{"compound": "Au3AsTe4", "space_group": "I-42m", "system": "+0.75% biaxial strain in the (001) plane", "method": "v2-sregTM", "DOS within ~0.2 eV of E_F [states/eV per atom]": 0.440}
{"compound": "orthorhombic RhCu5", "space_group": "Cmmm", "system": "under +5.4% shear between [100] and [001]", "method": "HSE06", "DOS within ~0.2 eV of E_F [states/eV per atom]": 0.261, "energy relative to the unstrained structure [meV/atom]": 7.096, "shear stress [GPa]": 3.623}
{"compound": "tetragonal MnFe2Ni", "space_group": "I4/mmm", "method": "PBEsol", "remark": "doubtful", "DOS within ~0.2 eV of E_F [states/eV per atom]": 0.948, "average electron speed at the Fermi level [10⁵ m/s]": 2.644, "degree of spin polarisation around E_F [%]": -27.15, "Voigt–Reuss–Hill shear modulus [GPa]": 125.5, "polycrystalline Young's modulus (Hill) [GPa]": 310.4, "elastic constant C11 [GPa]": 307.8}
{"compound": "Y2HfIn2", "space_group": "Immm", "method": "LAK", "DOS within ~0.2 eV of E_F [states/eV per atom]": 1.035}
{"compound": "rhombohedral MgZr2C", "space_group": "R-3m", "system": "lattice fixed to that of MgTi2C", "method": "HSE06", "DOS within ~0.2 eV of E_F [states/eV per atom]": 0.225, "average electron speed at the Fermi level [10⁵ m/s]": 5.215}
{"compound": "tetragonal Co2MnAl", "space_group": "P4/mmm", "method": "PBEsol", "DOS within ~0.2 eV of E_F [states/eV per atom]": 0.464, "average electron speed at the Fermi level [10⁵ m/s]": 2.864, "degree of spin polarisation around E_F [%]": 82.56, "Voigt–Reuss–Hill shear modulus [GPa]": 117.5, "polycrystalline Young's modulus (Hill) [GPa]": 297.5, "elastic constant C11 [GPa]": 396.0}
{"compound": "LuSc2S3", "space_group": "P-3m1", "method": "MS1", "DOS within ~0.2 eV of E_F [states/eV per atom]": 0.477}
{"compound": "tetragonal Ru2CuAl", "space_group": "I4/mmm", "system": "lattice fixed to that of Pt2CuAl", "method": "HSE06", "DOS within ~0.2 eV of E_F [states/eV per atom]": 1.040, "average electron speed at the Fermi level [10⁵ m/s]": 3.966}
{"compound": "rhombohedral Pd3Sn2S2", "space_group": "R-3m", "method": "PBEsol", "DOS within ~0.2 eV of E_F [states/eV per atom]": 0.448, "Voigt–Reuss–Hill shear modulus [GPa]": 25.23, "polycrystalline Young's modulus (Hill) [GPa]": 68.39, "elastic constant C11 [GPa]": 95.82, "elastic constant C12 [GPa]": 59.67, "elastic constant C13 [GPa]": 63.11}
{"compound": "monoclinic PdAuZn", "space_group": "Cm", "method": "r2SCAN+SOC", "DOS within ~0.2 eV of E_F [states/eV per atom]": 0.218}
{"compound": "Nb3IrRu2", "space_group": "P4/mmm", "method": "vdW-DF2", "DOS within ~0.2 eV of E_F [states/eV per atom]": 1.005}
{"compound": "tetragonal LaCo2B2", "space_group": "I4/mmm", "system": "pressure: 6 GPa", "method": "SG4", "DOS within ~0.2 eV of E_F [states/eV per atom]": 0.418, "isotropically averaged Drude plasma energy [eV]": 4.108, "bare in-plane plasma frequency ω_p,ab [eV]": 3.630, "Drude plasma frequency for light polarized along c [eV]": 4.928, "orientation-averaged ρλ product [10⁻¹⁶ Ω m²]": 12.86, "resistivity–mean free path product in the basal plane [10⁻¹⁶ Ω m²]": 16.08}
{"compound": "orthorhombic Pd5Ag3", "space_group": "Cmmm", "system": "-0.8% [010] uniaxial strain", "method": "LDA (VWN)", "DOS within ~0.2 eV of E_F [states/eV per atom]": 0.867}
{"compound": "tetragonal SrMg2PtCd", "space_group": "I4mm", "system": "lattice fixed to that of SrMg2PtIn", "method": "PBEsol", "DOS within ~0.2 eV of E_F [states/eV per atom]": 0.503, "isotropically averaged Drude plasma energy [eV]": 5.046, "bare in-plane plasma frequency ω_p,ab [eV]": 4.968, "Drude plasma frequency for light polarized along c [eV]": 5.198, "orientation-averaged ρλ product [10⁻¹⁶ Ω m²]": 14.18, "resistivity–mean free path product in the basal plane [10⁻¹⁶ Ω m²]": 14.13}
{"compound": "tetragonal AgIn2Sn", "space_group": "P4mm", "method": "SCAN", "DOS within ~0.2 eV of E_F [states/eV per atom]": 0.362}
{"compound": "tetragonal WTaMoRu", "space_group": "P4mm", "system": "lattice fixed to that of TiTaMoRu", "method": "PBEsol", "DOS within ~0.2 eV of E_F [states/eV per atom]": 0.664, "average electron speed at the Fermi level [10⁵ m/s]": 3.720, "isotropically averaged Drude plasma energy [eV]": 4.176, "bare in-plane plasma frequency ω_p,ab [eV]": 4.343, "Drude plasma frequency for light polarized along c [eV]": 3.820, "orientation-averaged ρλ product [10⁻¹⁶ Ω m²]": 12.45}